rev-vdW-DF2 predicts that the reaction CH3CH2OH* → CH2CH2OH* + H* on Ru(0001) precovered with 1.3 PhEt per nm² (1.59 nm² cell, PhEt: ethylbenzene) (remark: not checked against measurements) has a reaction energy with each species adsorbed separately of -0.10 eV.
r2SCAN+rVV10//rev-vdW-DF2 predicts that the O-transfer step from adsorbed MoO$_2$Br$_2$ to the Mo(110) surface, MoO$_2$Br$_2$* → MoOBr$_2$* + O* (remark: this method puts whole depositions too far uphill) has a reaction energy with each species adsorbed separately of -0.15 eV.
r2SCAN+rVV10 predicts that the reaction CH3* + H* → CH4(g) (recombinative desorption) at facing atoms of two dimer rows (Si-CH3 and Si-H) on clean Si(001)-(2×1) apart from the reaction site (surface supercell of 2.36 nm²) (remark: not checked against measurements; a bare dimer is flat rather than buckled in some state; a state with two lone dangling bonds may have a lower, spin-polarized form) has a ΔE to the non-interacting products (reaction energy) of 1.70 eV, a surface reaction energy excluding product desorption of 1.65 eV and an energy needed to release the adsorbed product into the gas phase of 0.05 eV.
RPBE//r2SCAN+rVV10 predicts that the reaction O-AlEt2* → O-AlHEt* + CH2=CH2 (β-hydride elimination; following O-H* + AlEt3 → O-AlEt2* + C2H6; the grafted Al is bonded to one O and one OH of the surface) on α-cristobalite SiO2(101) with 4.9 single silanols per nm² (1.63 nm² cell) (remark: not checked against measurements) has a ΔE to the non-interacting products (reaction energy) of 1.11 eV, an energy of reaction to the separated products, best of the sites examined of 0.86 eV, a surface reaction energy excluding product desorption of 1.19 eV and an energy needed to release the adsorbed product into the gas phase of -0.08 eV.
r2SCAN+rVV10//rev-vdW-DF2 predicts that the reaction C6H6* + O* → cyclo[CCHCHCHCHCH]* + OH* on Ir(211) (remark: not checked against measurements) has a reaction energy with each species adsorbed separately of 0.24 eV.